Computed values

Within HSE, the complex formed by a substitutional B dopant and a substitutional Al dopant in C (Fd-3m) (charge +1, spin 1/2, about Cs symmetry, nucleus: C with 3 C at 1.50 to 1.52 Å and 1 Al at 1.80 Å, 2.88 Å from the atom with the most spin, mean of 2 alike) (remark: probably depends on the cell's size) is found to have a smallest-magnitude principal component of the carbon-13 HFC tensor of -0.45 MHz, a ¹³C hyperfine tensor eigenvalue with the second-largest absolute value of -0.68 MHz, a principal ¹³C hyperfine coupling constant of largest magnitude of 20.2 MHz and a core-polarization contribution to the ¹³C isotropic hyperfine coupling constant of -7.62 MHz.

The complex formed by N on the O site and N on the O site in theta-Al2O3 (C2/m) (charge -1, spin 1/2, on the O site with 3 Al at a mean 1.79 Å and the O site with 3 Al at a mean 1.79 Å, about C2h symmetry, nucleus: O with 3 Al at 1.78 to 1.87 Å, 2.92 Å from the atom with the most spin, mean of 4 alike) was studied in HSE (remark: this charge is never the stable one), where its ¹⁷O A-tensor eigenvalue of smallest magnitude equals -0.97 MHz, its ¹⁷O principal hyperfine coupling constant (middle by magnitude) equals -1.03 MHz, its ¹⁷O HFC principal value A_ii (greatest in magnitude) equals -4.42 MHz and its core spin-polarisation contribution to A_iso(¹⁷O) equals 0.74 MHz.

Within rev-vdW-DF2, the reaction Ru(cymene)(tmm)* → Ru(cyclo[C(C(CH3)2)CHCHC(CH3)CHCH])(tmm)* + H* on Ru(0001) precovered with 5.0 O per nm² (1.59 nm² cell, cymene: p-cymene, tmm: trimethylenemethane) (remark: this method missed its lab check on clean surfaces' barriers; any barrier to entering the layer is left out) is found to have a TS energy vs. gas-phase reactant of -0.97 eV.

gaseous AsMe2(OSiMe3) (name: dimethyl(trimethylsiloxy)arsine) was studied in ωB97X-D3(BJ), where its zero-point energy correction equals 5.185 eV.